Calculated properties

rev-vdW-DF2 gives MoOF$_2$ on Mo(111) a minimum Mo(ads)-Mo(surf) bond distance of 2.52 Å, a shortest F–Mo bond length between adsorbate and surface of 2.05 Å, a shortest O–Mo bond length between adsorbate and surface of 2.05 Å, a r$_{max}$(Mo–F), adsorbate-internal bonds of 2.19 Å and an adsorbate Mo–O bond length of 1.97 Å.